DFT results

According to PBEsol, AlIn2Sr2 (C2/m, #12) (remark: without LO-TO splitting) has a highest phonon wavenumber at q = 0 (without LO–TO splitting) of 245 1/cm. At the N12 level, a neutral barium vacancy defect (Vac_Ba) in CuPdBa2P2 (P-6m2, #187) (simulation box of 24 atoms) (remark: doubtful) shows a density of states within about 0.4 eV of the Fermi energy of 0.535 states/eV per atom. At the r2SCAN level, Ag2Cu4La2Sr (Amm2, #38) shows a density of states within about 0.4 eV of the Fermi energy of 0.596 states/eV per atom and a ΔH_mix relative to SrLa2Cu6 (P6/mmm) and SrLa2Ag6 (P6/mmm) of 14.28 meV atom⁻¹. According to PBEsol, the (0001) surface of Pt3Te8 (R-3) (10.8 Å film) has a density of states within about 0.2 eV of the Fermi energy of 0.401 states/eV per atom. According to r²SCAN+rVV10, a (110)-oriented surface of CrW3 (Fm-3m, #225) (8.7 Å thick film) (remark: doubtful) has a density of states within about 0.2 eV of the Fermi energy of 0.874 states/eV per atom. According to r2SCAN, SnRuSc2 (P4/mmm, #123) (remark: doubtful) has a density of states within about 0.2 eV of the Fermi energy of 0.298 states/eV per atom. According to r2SCAN, a (100)-oriented surface of InCd2NaS4 (I-42m, #121) (9.0 Å thick film) has an electron affinity (EA) of 4.17 eV. According to r²SCAN+D3(BJ), HfZr2TiTe8 (P2/m) has a cell length a of 6.687 Å, a length of lattice vector b of 7.863 Å and a lattice constant c of 6.815 Å.